Simulation summary

When AlGa3Sb2Bi2 (Fmm2, No. 42) is calculated with GGA-PBEsol, the B0 is 47 GPa.
When NaLiZrSe3 (C2/m, No. 12) is calculated with HSE, the shortest Se nearest-neighbour distance is 2.686 Å and the first-shell Se bond distance (max.) is 2.957 Å.
We ran HSE12s on TaNbP2 (Pmm2, No. 25) (-0.75% biaxial strain parallel to (010)) and found that its calculated bandgap energy is 0.00 eV.
When L21 ZrPd2Al (under biaxial strain of +3% in the (001) plane, other dimensions fixed) is calculated with SCAN, the density of states within about 0.2 eV of the Fermi energy is 0.641 states/eV per atom, the Fermi velocity averaged over the Fermi surface is 4.401 10⁵ m/s, the E(ε) − E(0) is 29.03 meV per atom and the average in-plane stress (tensile positive) is 9.029 GPa.
When WAlO4 (Cmmm, No. 65) is calculated with r²SCAN (remark: doubtful), the density of states within about 0.4 eV of the Fermi energy is 0.135 states/eV per atom.
We ran PET-OMat-S (machine-learned potential) on TaNb5Co2 (I4/mmm, No. 139) and found that its formation enthalpy is 0.00 eV/atom.
When Si2CGe (P-4m2, No. 115) (under 10 GPa pressure) is calculated with r²SCAN, the lattice parameter a is 3.362 Å, the cell parameter along the c axis is 4.971 Å, the density is 4.161 g/cm^3, the avg. NN distance rNN is 2.022 Å, the shortest Si nearest-neighbour distance is 1.943 Å and the first-shell Si bond distance (max.) is 1.943 Å.
When ScSbCo2O6 (R3, No. 146) is calculated with GGA-PBEsol (remark: not the ground state), the formation enthalpy is -1.64 eV/atom.